Relaxed structures from a DFT study of an O vacancy near the interface of Al2O3 on In-terminated InAs(001)

They can include metastable forms and reference structures, such as a clean host or a free molecule. Learned potentials proposed many of the starting structures, and made any amorphous part.

A periodic cell (Al62As40H2In48O103), relaxed in r2SCAN:
255
Lattice="12.2171 0 0 0 12.2171 0 -0.1269 -0.2775 28.9809" pbc="T T T"
In 3.419 5.479 0.037
O 10.289 10.237 0.13
In 2.715 0.221 0.268
In 6.385 8.703 0.437
In 9.113 6.178 0.5
In 12.118 9.236 0.508
In 9.186 12.11 0.635
In 6.281 2.902 0.672
As 1.451 4.246 1.38
As 4.528 7.344 1.636
As 4.465 1.442 1.823
As 1.621 10.639 1.832
As 10.802 1.436 1.931
As 7.449 10.622 1.881
As 7.68 4.612 2.02
As 10.827 7.47 1.961
In 2.919 3.021 3.274
In 0.153 5.803 3.253
In 3.102 8.966 3.276
In 9.147 9.074 3.297
In 9.221 2.985 3.411
In 6.012 6.035 3.45
In 0.052 12.087 3.445
In 5.95 12.111 3.425
As 7.582 1.435 4.826
As 1.537 7.464 4.795
As 1.532 1.459 4.905
As 4.467 4.461 4.874
As 10.75 4.487 4.902
As 7.602 7.581 4.865
As 4.499 10.517 4.902
As 10.654 10.565 4.871
In 6.034 2.924 6.386
In 3.01 6.018 6.441
In 9.114 6 6.363
In 12.167 8.967 6.354
In 6.082 9.053 6.439
In 3.002 12.093 6.425
In 9.091 12.103 6.377
In 12.178 2.917 6.451
As 4.528 1.4 7.942
As 10.598 1.408 7.927
As 1.461 4.483 7.941
As 7.559 4.479 7.889
As 10.607 7.498 7.927
As 1.44 10.547 7.885
As 4.57 7.514 7.961
As 7.564 10.61 7.951
In 2.979 2.945 9.438
In 9.056 2.948 9.435
In 9.043 9.014 9.445
In 3.021 9.084 9.415
In 12.111 12.056 9.415
In 6.049 5.944 9.507
In 12.081 5.93 9.468
In 6.033 12.108 9.513
As 1.478 7.493 10.846
As 1.384 1.436 10.918
As 10.573 10.552 10.942
As 7.537 1.471 11.021
As 4.489 4.411 11.028
As 10.558 4.408 11.047
As 7.547 7.492 11.04
As 4.472 10.601 11.031
In -0.041 8.992 12.334
In 2.875 5.952 12.443
In 9.06 -0.119 12.462
In 2.949 0.031 12.466
In 5.936 8.973 12.543
In 12.062 2.824 12.556
In 5.98 2.909 12.625
In 9.116 6.011 12.592
As 1.236 10.761 13.834
As 7.47 10.62 13.934
As 1.374 4.41 14.026
As 4.267 7.497 14.021
As 10.839 7.479 13.962
As 7.459 4.54 14.147
As 4.459 1.343 14.204
As 10.578 1.26 14.174
In 9.215 9.162 15.165
In 2.807 9.403 15.282
In 8.697 2.591 15.357
In 3.159 3.212 15.496
In 5.761 5.937 15.617
In -0.025 5.907 15.65
H 8.234 7.732 15.72
In 11.876 11.727 15.719
In 5.901 11.83 15.718
O 7.156 1.317 16.011
O 4.614 10.072 16.084
O 10.93 9.927 16.315
O 4.059 4.898 16.515
O 6.247 7.6 16.813
O 10.91 5.19 16.991
O 1.456 6.599 17.039
O 1.075 0.111 17.21
Al 4.946 8.707 17.17
O 8.085 9.855 17.313
O 8.86 2.611 17.427
O 2.32 2.67 17.363
O 1.836 9.658 17.374
Al 7.837 8.088 17.497
Al 3.062 5.92 17.551
O 3.651 7.602 17.6
O 8.089 5.33 17.735
O 9.651 7.78 17.678
Al 7.232 1.368 17.779
O 11.406 1.837 17.813
O 5.966 0.092 17.931
Al 0.872 1.724 17.945
Al 9.71 6.012 17.867
Al 10.779 9.142 17.89
Al 1.62 8.06 18.067
Al 1.798 11.168 18.308
O 8.586 0.41 18.513
Al 8.209 3.802 18.555
O 5.395 9.644 18.561
Al 8.6 10.887 18.609
Al 9.92 1.71 18.694
O 6.691 2.839 18.729
O -0.057 8.452 18.777
O 3.319 11.655 18.84
O 10.362 10.592 18.854
Al 4.962 11.323 18.94
Al 2.892 3.17 18.979
O 2.63 4.93 19.058
O 7.307 7.778 19.213
O 5.447 5.222 19.529
O 1.536 2.204 19.629
O 9.769 5.836 19.615
O 2.2 7.511 19.663
O 9.181 3.005 19.848
Al 6.401 9.232 19.942
O 0.764 11.497 19.863
O 4.221 2.662 20.044
Al 5.755 3.6 20.019
Al 6.345 6.56 20.042
O 7.978 10.087 20.08
Al 11.188 11.478 20.137
O 10.606 0.894 20.275
O 0.146 6.082 20.296
Al 11.78 7.775 20.394
Al 10.977 5.028 20.543
Al 1.912 5.791 20.515
O 11.478 3.392 20.627
Al 3.576 7.971 20.643
O 10.081 8.191 20.603
O 5.32 7.942 20.691
O 5.524 10.857 20.673
Al 0.823 2.85 21.103
Al 9.08 6.807 21.168
Al 10.069 2.313 21.316
O 7.462 6.073 21.306
Al 1.533 -0.051 21.383
O 3.047 9.496 21.353
O 3.284 0.15 21.453
Al 9.118 9.61 21.461
Al 4.243 1.648 21.566
O 6.629 3.55 21.57
O 10.705 10.517 21.553
O 5.93 1.035 21.659
O 1.618 4.332 21.689
O 3.116 6.609 21.68
O 10.106 5.558 22.002
O 0.251 8.108 22.014
Al 4.086 10.818 21.994
O 0.78 1.387 22.107
Al 6.672 11.655 22.093
O 8.753 1.544 22.245
O 8.314 11.029 22.341
Al 1.574 9.223 22.372
O 8.519 8.218 22.464
O 0.924 10.883 22.46
Al 7.097 2.133 22.569
Al 7.01 5.042 22.694
O 3.798 2.648 22.871
O 10.876 2.892 22.999
O 5.176 5.155 23.003
O 5.576 10.692 23.06
Al 11.489 10.778 23.134
Al 3.882 6.348 23.216
Al 8.979 0.108 23.415
O 8.451 4.11 23.435
O 10.846 0.189 23.506
Al 1.313 4.635 23.473
Al 10.377 4.607 23.517
O 12.062 5.584 23.626
Al 12.04 1.656 23.672
O 3.262 11.005 23.667
O 7.195 0.538 23.762
Al 11.851 7.501 23.76
O 2.142 8.53 23.812
Al 4.735 3.653 23.872
O 7.211 6.237 24.106
Al 8.329 7.618 24.146
O 6.341 2.838 24.152
O 2.716 5.42 24.19
O 11.551 9.41 24.211
O 0.977 3.103 24.26
O 10.121 7.117 24.302
Al 4.829 11.291 24.501
O 4.326 7.308 24.643
Al 2.652 9.812 24.805
O 4.689 0.749 24.941
O 7.007 8.791 24.963
O 8.979 11.278 24.961
Al 8.308 3.568 25.113
Al 6.495 1.309 25.241
O 0.493 0.924 25.273
O 10.009 4.253 25.346
O 0.34 7.534 25.417
O 4.516 4.292 25.559
O 4.296 9.823 25.604
Al 7.615 10.317 25.567
Al 3.75 5.912 25.734
Al 5.407 8.246 25.79
O 8.209 1.943 25.857
Al 1.3 2.439 25.861
Al 7.071 6.06 25.891
O 6.251 11.377 25.916
O 1.493 10.368 25.957
Al 10.26 6.867 26.084
O 8.504 6.961 26.148
Al 12.092 9.19 26.1
O 7.208 4.369 26.309
O 11.423 10.831 26.543
Al 0.627 11.84 26.465
Al 4.136 1.201 26.552
O 2.792 2.194 26.629
O 5.539 6.601 26.574
Al 9.776 11.27 26.554
O 5.701 2.013 26.791
Al 5.601 3.767 26.835
Al 10.96 4.125 26.844
Al 0.852 6.777 26.915
O 10.499 8.418 26.867
O 0.245 3.232 26.997
O 11.501 5.817 26.976
O 2.511 6.06 27.024
O 8.451 10.163 27.107
Al 5.055 10.649 27.06
O 5.624 9.104 27.523
Al 8.82 1.854 27.569
O 4.023 11.933 27.579
O 9.72 0.359 27.654
O 0.723 8.34 27.738
O 10.076 3.037 27.909
H 9.261 5.301 27.894
O 0.945 0.425 28.013
Al 9.245 8.894 28.033
O 5.031 4.105 28.437
O 7.687 1.491 28.84
In 12.011 2.143 28.841
O 8.145 7.777 28.828

A periodic cell (Al62As40H2In48O103, charge +2), relaxed in r2SCAN:
255
Lattice="12.2171 0 0 0 12.2171 0 -0.1269 -0.2775 28.9809" pbc="T T T"
In 3.397 5.491 0.047
O 10.265 10.218 0.147
In 2.724 0.174 0.27
In 6.372 8.708 0.427
In 9.102 6.167 0.487
In 12.099 9.222 0.479
In 6.261 2.871 0.632
In 9.179 12.096 0.616
As 1.441 4.244 1.396
As 4.524 7.344 1.644
As 4.452 1.43 1.82
As 1.599 10.613 1.83
As 10.803 1.417 1.931
As 10.815 7.46 1.95
As 7.452 10.612 1.889
As 7.663 4.585 1.993
In 0.14 5.811 3.244
In 2.921 3.018 3.275
In 3.093 8.96 3.27
In 9.149 9.066 3.29
In 9.216 2.98 3.387
In 6.013 6.01 3.436
In 0.057 12.077 3.447
In 5.948 12.1 3.416
As 7.585 1.425 4.817
As 1.539 7.452 4.796
As 7.6 7.566 4.849
As 1.535 1.451 4.902
As 4.471 4.451 4.879
As 10.75 4.473 4.886
As 4.498 10.504 4.894
As 10.652 10.556 4.87
In 9.119 5.995 6.346
In 6.044 2.916 6.381
In 12.176 2.906 6.443
In 3.012 6.004 6.444
In 6.084 9.036 6.427
In 12.168 8.962 6.35
In 3.003 12.083 6.416
In 9.086 12.093 6.376
As 4.533 1.389 7.933
As 10.593 1.401 7.919
As 1.455 4.471 7.937
As 7.571 4.473 7.879
As 10.611 7.488 7.92
As 1.444 10.537 7.878
As 7.561 10.595 7.944
As 4.57 7.506 7.956
In 2.982 2.936 9.43
In 9.058 2.942 9.436
In 9.05 9.008 9.443
In 3.023 9.075 9.415
In 12.107 12.045 9.407
In 6.058 5.939 9.5
In 12.085 5.923 9.471
In 6.034 12.098 9.511
As 1.48 7.486 10.841
As 1.385 1.425 10.908
As 10.579 10.542 10.937
As 7.538 1.464 11.011
As 4.494 4.405 11.01
As 7.552 7.488 11.034
As 4.47 10.597 11.028
As 10.557 4.404 11.05
In -0.041 8.979 12.34
In 2.886 5.95 12.436
In 2.942 0.021 12.472
In 5.942 8.973 12.548
In 9.059 12.088 12.453
In 12.075 2.823 12.555
In 5.976 2.9 12.619
In 9.122 6.019 12.603
As 1.235 10.747 13.836
As 7.472 10.623 13.93
As 1.385 4.41 14.013
As 4.277 7.492 14.012
As 10.834 7.487 13.973
As 7.456 4.533 14.132
As 4.458 1.34 14.195
As 10.577 1.256 14.155
In 9.2 9.17 15.193
In 2.818 9.403 15.294
In 8.703 2.594 15.36
In 3.159 3.206 15.499
In -0.019 5.899 15.648
In 5.778 5.934 15.626
H 8.229 7.722 15.707
In 11.879 11.742 15.726
In 5.906 11.833 15.723
O 7.155 1.324 16
O 4.637 10.065 16.063
O 10.931 9.945 16.31
O 4.065 4.902 16.493
O 6.259 7.589 16.816
O 10.904 5.173 16.967
O 1.454 6.596 17.031
O 1.084 0.111 17.197
Al 4.963 8.708 17.164
O 8.098 9.842 17.305
O 8.859 2.618 17.419
O 2.321 2.671 17.357
O 1.835 9.658 17.354
Al 3.066 5.922 17.543
O 3.65 7.61 17.546
Al 7.848 8.071 17.511
O 8.094 5.338 17.72
O 9.668 7.777 17.664
Al 7.231 1.375 17.775
O 11.4 1.811 17.788
O 5.964 0.094 17.915
Al 0.869 1.724 17.943
Al 9.722 6.007 17.86
Al 10.789 9.148 17.889
Al 1.623 8.06 18.059
Al 1.798 11.166 18.303
O 8.586 0.41 18.496
Al 8.209 3.811 18.553
O 5.409 9.647 18.552
Al 8.605 10.888 18.602
Al 9.919 1.709 18.688
O 6.691 2.844 18.725
O -0.046 8.46 18.778
O 3.323 11.646 18.825
O 10.366 10.595 18.851
Al 4.967 11.324 18.936
Al 2.891 3.17 18.979
O 2.635 4.931 19.049
O 7.315 7.777 19.222
O 5.453 5.225 19.524
O 1.528 2.21 19.623
O 9.773 5.832 19.607
O 2.229 7.507 19.642
O 9.178 3.002 19.839
Al 6.404 9.235 19.943
O 0.766 11.503 19.857
O 4.22 2.666 20.046
Al 5.756 3.603 20.022
Al 6.344 6.563 20.05
O 7.98 10.095 20.073
Al 11.19 11.482 20.136
O 10.607 0.898 20.268
O 0.153 6.094 20.295
Al 11.781 7.784 20.398
Al 10.984 5.038 20.547
Al 1.919 5.792 20.511
O 11.476 3.399 20.623
O 10.081 8.195 20.596
O 5.321 7.948 20.688
Al 3.578 7.977 20.653
O 5.525 10.86 20.668
Al 0.819 2.855 21.103
Al 9.079 6.812 21.162
Al 10.068 2.317 21.31
O 7.462 6.077 21.312
Al 1.534 -0.044 21.382
O 3.285 0.157 21.444
O 3.045 9.502 21.359
Al 9.119 9.618 21.456
Al 4.245 1.654 21.569
O 6.62 3.556 21.582
O 10.706 10.522 21.554
O 5.932 1.04 21.663
O 1.615 4.337 21.693
O 3.109 6.617 21.687
O 10.106 5.568 22.003
O 0.25 8.114 22.021
Al 4.084 10.828 21.992
O 0.782 1.394 22.11
Al 6.672 11.659 22.082
O 8.754 1.55 22.244
O 8.313 11.036 22.341
Al 1.573 9.23 22.38
O 8.516 8.227 22.456
O 0.924 10.891 22.46
Al 7.099 2.138 22.577
Al 7.008 5.051 22.701
O 3.806 2.649 22.881
O 10.878 2.897 22.998
O 5.174 5.169 23.02
O 5.575 10.706 23.06
Al 11.491 10.785 23.135
Al 3.872 6.356 23.225
Al 8.98 0.115 23.412
O 8.449 4.115 23.437
O 10.849 0.195 23.513
Al 1.304 4.641 23.477
Al 10.367 4.604 23.516
O 12.05 5.587 23.635
Al 12.039 1.662 23.677
O 3.262 11.031 23.67
O 7.198 0.551 23.773
Al 11.847 7.503 23.762
O 2.145 8.548 23.823
Al 4.742 3.658 23.878
O 7.221 6.244 24.125
Al 8.326 7.634 24.136
O 6.352 2.851 24.177
O 2.7 5.436 24.204
O 11.559 9.422 24.224
O 0.973 3.111 24.277
O 10.113 7.139 24.312
Al 4.829 11.315 24.496
O 4.317 7.311 24.659
Al 2.656 9.835 24.807
O 4.691 0.767 24.966
O 7.008 8.799 24.97
O 8.986 11.283 24.962
Al 8.284 3.574 25.115
O 0.488 0.931 25.296
Al 6.498 1.313 25.259
O 9.995 4.251 25.355
O 0.341 7.534 25.422
O 4.501 4.293 25.566
O 4.305 9.841 25.6
Al 7.617 10.329 25.565
Al 3.74 5.914 25.739
Al 5.404 8.252 25.789
O 8.2 1.951 25.877
Al 1.297 2.445 25.875
Al 7.079 6.075 25.909
O 6.26 11.398 25.927
O 1.505 10.38 25.976
Al 10.262 6.875 26.088
Al -0.114 9.196 26.094
O 8.509 6.976 26.19
O 7.199 4.381 26.329
Al 9.786 11.271 26.548
Al 0.631 11.847 26.483
Al 4.131 1.217 26.573
O 5.54 6.611 26.589
O 11.433 10.828 26.571
O 2.777 2.194 26.67
O 5.696 2.03 26.831
Al 5.587 3.789 26.842
Al 10.95 4.126 26.846
Al 0.849 6.771 26.916
O 10.516 8.417 26.889
O 0.234 3.223 27.024
O 11.499 5.814 26.982
O 2.51 6.041 27.056
O 8.455 10.17 27.108
Al 5.057 10.662 27.054
O 5.616 9.117 27.531
Al 8.818 1.849 27.573
O 4.021 11.938 27.595
O 9.739 0.363 27.656
O 0.745 8.331 27.745
O 10.071 3.036 27.927
H 9.254 5.282 27.89
Al 9.23 8.882 28.023
O 0.945 0.422 28.052
O 4.991 4.118 28.446
In 11.967 2.128 28.828
O 7.694 1.46 28.851
O 8.134 7.774 28.85

A periodic cell (Al62As40H2In48O103, charge +2), relaxed in r2SCAN:
255
Lattice="12.2171 0 0 0 12.2171 0 -0.1269 -0.2775 28.9809" pbc="T T T"
In 3.285 5.332 0.151
In 2.625 0.152 0.333
In 11.816 9.257 0.407
In 6.306 8.719 0.502
In 8.976 11.959 0.518
In 6.181 2.831 0.604
In 9.03 6.161 0.577
As 1.322 4.125 1.458
As 4.445 7.292 1.644
As 1.441 10.544 1.778
As 10.664 1.277 1.853
As 4.393 1.414 1.863
As 7.596 4.522 1.998
As 10.734 7.502 2.015
As 7.423 10.54 2.002
In 0.118 5.82 3.234
In 3.015 8.935 3.231
In 2.868 2.987 3.329
In 9.195 2.929 3.354
In 5.957 5.985 3.427
In 9.113 9.041 3.427
In 0.003 12.056 3.425
In 5.917 12.111 3.449
As 7.582 1.408 4.843
As 1.52 7.43 4.818
As 1.488 1.399 4.92
As 4.448 4.425 4.905
As 10.73 4.44 4.856
As 7.553 7.504 4.893
As 4.454 10.472 4.871
As 10.649 10.557 4.931
In 6.045 2.908 6.394
In 12.166 2.902 6.442
In 9.125 5.952 6.354
In 6.06 9.033 6.427
In 12.181 8.95 6.375
In 2.997 12.054 6.418
In 9.085 12.094 6.415
In 3.005 5.987 6.464
As 4.55 1.356 7.937
As 10.61 1.397 7.945
As 7.592 4.44 7.9
As 10.635 7.45 7.926
As 1.464 10.518 7.906
As 1.472 4.431 7.963
As 4.577 7.491 7.963
As 7.574 10.567 7.96
In 9.111 9.001 9.446
In 3.065 9.072 9.426
In 12.145 12.051 9.418
In 3.02 2.898 9.455
In 9.089 2.93 9.467
In 6.091 5.936 9.486
In 12.12 5.904 9.492
In 6.079 12.099 9.524
As 1.541 7.471 10.843
As 1.444 1.377 10.957
As 4.565 4.381 11.004
As 7.614 7.468 11.012
As 10.647 10.538 10.961
As 4.526 10.59 11.039
As 7.602 1.438 11.055
As 10.604 4.377 11.08
In 0.074 9.005 12.344
In 2.993 5.959 12.415
In 2.992 -0.044 12.527
In 6.044 8.979 12.508
In 9.161 12.093 12.505
In 12.14 2.801 12.578
In 6.072 2.925 12.638
In 9.149 5.995 12.601
As 10.892 7.495 13.899
As 7.567 10.595 13.944
As 1.458 4.444 13.979
As 4.432 7.479 13.975
As 1.454 10.577 13.972
As 10.74 1.2 14.232
As 4.477 1.41 14.175
As 7.547 4.524 14.196
In 9.323 9.147 15.195
In 8.895 2.62 15.399
In 3.187 3.272 15.512
In 2.983 9.172 15.52
In 0.047 5.964 15.563
In 5.96 11.93 15.582
In 5.819 5.943 15.658
H 8.436 7.659 15.766
In 12.111 11.642 15.791
O 7.29 1.377 15.949
O 4.744 10.143 16.208
O 11.129 9.849 16.328
O 4.048 4.977 16.507
O 11.007 5.125 16.871
O 6.465 7.553 16.866
O 1.447 6.771 17.005
Al 5.227 8.734 17.175
O 1.356 0.081 17.274
O 2.324 2.657 17.33
O 3.841 7.683 17.271
O 8.4 9.795 17.258
O 8.965 2.669 17.485
Al 3.081 6.081 17.544
O 1.87 9.672 17.548
Al 8.035 8.04 17.566
Al 7.265 1.427 17.714
O 9.836 7.723 17.749
O 5.939 0.197 17.768
O 8.189 5.341 17.765
Al 9.847 5.942 17.799
O 11.43 1.61 17.883
Al 0.911 1.662 17.942
Al 10.825 9.194 17.931
Al 1.404 8.12 18.164
O 8.583 0.452 18.468
Al 8.758 10.954 18.505
Al 1.966 11.162 18.479
Al 8.232 3.813 18.6
O 5.829 9.597 18.555
O 6.684 2.88 18.681
Al 9.93 1.707 18.786
O 10.513 10.722 18.798
Al 5.255 11.232 18.789
Al 2.863 3.19 18.939
O 2.574 4.93 18.944
O 12.103 8.539 19.034
O 3.565 11.298 19.239
O 5.451 5.291 19.348
O 7.572 7.711 19.319
O 2.371 7.419 19.438
O 1.544 2.177 19.591
O 9.919 5.771 19.555
Al 5.68 3.674 19.911
Al 6.345 6.597 19.941
O 8.203 10.146 19.924
O 0.829 11.636 19.868
O 4.177 2.719 20.048
O 9.07 2.97 19.962
Al 6.68 9.216 20.143
Al 11.241 11.542 20.178
O 10.524 0.909 20.405
Al 1.921 5.757 20.418
O 0.174 6.205 20.427
O 11.442 3.374 20.544
O 5.323 7.962 20.545
Al 11.085 5.035 20.611
Al 3.578 7.962 20.585
O 5.809 10.985 20.554
Al 11.795 7.902 20.701
Al 9.065 6.612 20.899
Al 0.771 2.825 21.018
O 10.03 8.097 21.075
O 3.068 9.54 21.211
Al 4.114 10.995 21.194
O 7.416 6.131 21.295
Al 1.499 0.043 21.44
Al 9.046 9.779 21.427
O 3.236 0.321 21.547
Al 9.966 2.346 21.458
O 6.345 3.759 21.548
O 3.173 6.471 21.477
O 10.708 10.493 21.537
O 1.625 4.271 21.565
Al 4.219 1.849 21.699
O 5.9 1.209 21.867
O 9.998 5.416 21.955
O 7.56 8.77 21.954
O 0.741 1.464 22.124
O 0.562 8.197 22.167
O 0.882 10.921 22.347
O 8.273 11.182 22.307
Al 6.537 11.78 22.321
O 8.606 1.632 22.522
Al 7.032 2.502 22.62
Al 1.925 9.408 22.619
Al 6.839 5.235 22.702
O 5.014 10.939 22.812
O 3.623 2.926 22.919
O 10.84 2.988 23.02
Al 3.598 6.51 23.144
Al 11.526 10.77 23.134
O 5.089 5.456 23.224
O 10.851 0.21 23.45
O 7.943 4.048 23.442
Al 1.432 4.484 23.368
O 0.08 5.587 23.422
Al 8.963 0.109 23.533
O 2.958 8.115 23.525
Al 7.188 8.243 23.535
Al 10.594 4.904 23.571
Al 11.993 1.678 23.682
Al 12.054 7.476 23.764
O 2.612 10.445 23.926
Al 4.634 3.819 23.989
O 7.258 6.593 24.023
O 7.029 0.049 24.065
O 6.028 2.659 24.179
O 2.66 5.462 24.215
O 10.403 6.801 24.173
O 11.713 9.372 24.197
O 0.906 3.106 24.3
Al 4.114 11.218 24.275
O 6.622 9.207 24.835
O 4.398 0.544 25.034
O 9.117 11.261 25.005
Al 8.228 3.571 25.11
Al 2.705 9.103 25.196
O 0.564 0.862 25.263
Al 6.3 1.176 25.328
O 9.89 4.301 25.256
O 0.791 7.611 25.35
Al 7.454 10.747 25.43
O 4.434 4.527 25.661
O 4.348 10.06 25.664
O 8.048 1.94 25.786
Al 7.201 6.261 25.831
Al 1.188 2.434 25.909
Al 3.317 5.899 25.879
Al 10.236 6.845 25.888
O 3.585 7.674 25.92
Al -0.063 9.182 26.109
O 7.137 4.512 26.185
O 1.57 10.128 26.2
Al 5.202 8.46 26.251
Al 0.727 11.734 26.447
O 6.415 11.806 26.43
O 8.626 6.944 26.498
O 10.52 8.44 26.54
O 11.483 10.822 26.511
Al 3.954 1.302 26.58
O 2.707 2.415 26.645
O 5.858 6.916 26.612
O 5.513 2.138 26.744
O 11.45 5.797 26.744
Al 9.769 10.881 26.702
Al 5.56 3.901 26.839
Al 10.784 4.113 26.829
O 8.22 9.9 26.83
Al 0.749 6.716 26.945
O 0.061 3.181 27.015
Al 5.043 10.964 27.103
O 2.204 5.725 27.228
Al 8.659 1.659 27.456
O 9.52 0.148 27.601
Al 8.962 8.517 27.598
O 3.863 -0.112 27.676
O 9.903 2.866 27.74
O 0.533 8.207 27.802
O 5.393 9.4 27.79
O 0.935 0.42 27.991
H 9.622 5.138 28.158
O 4.988 4.164 28.471
O 9.932 9.852 28.611
In 11.775 1.984 28.729
O 7.566 1.394 28.799
O 8.026 7.7 28.895
